Simulation summary

Si(100)-(2×1), with one H on each dimer atom, band of the rock of CH3 bonded to C (mixed with the C-C stretch of CH3 bonded to C; the higher in wavenumber of 2 such; one mode per cell) at the reacting site after the step Si-H* + Hf(NEtMe)4 → Si-NEtMe* + HfH(NEtMe)3, 1.2 nm² cell by PBEsol (remark: not checked against measurements; the product may have lower forms) → IR intensity per cell from the dynamic dipole normal to the surface 0.0 km/mol
isolated neutral Li–Ag atom pair, lowest state found, classical two-body scattering using the repulsive portion of V(R), COM collision energy by scalar-relativistic PBE0 (remark: not checked against measurements) → momentum-transport cross section for collisions at 100 eV 2.02 Å², momentum-transport cross section for collisions at 300 eV 1.05 Å², momentum-transport cross section for collisions at 1000 eV 0.456 Å², momentum-transport cross section for collisions at 3000 eV 0.182 Å²
gaseous Os(OH)4, name: tetrahydroxoosmium by binary-encounter-Bethe (BEB) theory on Hartree-Fock orbitals with an ωB97M-V threshold (remark: not checked against measurements; its ionization threshold is unsure; Hartree-Fock's electronic state may differ from DFT's; a ground state's spin is unsure) → peak total electron-impact ionisation cross-section 11.4 Å², electron energy at the ionization cross section maximum 94 eV
Nb (Im-3m), free-standing 1.16 nm thick (100) film, 7 atomic layers by r2SCAN → relaxed d_1,2 (top layer = 1) 1.447 Å, relaxed d_2,3 (top layer = 1) 1.676 Å, relaxed d_3,4 (top layer = 1) 1.668 Å